Q: What does hybrid DFT (HSE06) give for MgY2SiO6 (I4/m) (remark: doubtful)?
A: The hole conductivity effective mass (directional harmonic mean) is 2.157 m0.

Q: What does DFT (r2SCAN) give for LiAcPH (P4/nmm)?
A: The hole conductivity effective mass (directional harmonic mean) is 0.550 m0.

Task: estimate the DFT (LDA) result for ordered Mg0.125Cd0.875S0.125Se0.875 (P3m1).
Answer: hole conductivity effective mass (directional harmonic mean) 0.228 m0

Q: What does DFT (PBEsol) give for ordered K2RbAu2Br0.5Cl0.5 (I-4m2) (remark: doubtful: the gap is so narrow that the bands may be inverted)?
A: The hole conductivity effective mass (directional harmonic mean) is 0.240 m0.